Calculated properties

W3MoCu2Al10 (space group P4/mmm), -0.5% biaxial strain in the (001) plane / EAM (force field) / average volume per atom 16.1 Å³/atom
W2TiMoS8 (space group P3m1), +1.6% biaxial strain in the (0001) plane / HSE06 / calculated band gap 0.00 eV